Computed values

Task: estimate the DD-r2SCAN result for a N interstitial defect in monoclinic hafnium oxide [P2_1/c] (spin magnetic moments of 0 and 1 μB in charge states +1 and 0, respectively, metastable in charge state 0) (remark: depends on the cell's size).
Answer: ΔQ (+1/0) 2.31 amu^½ Å and peak atomic displacement for the +1/0 charge-state pair 0.20 Å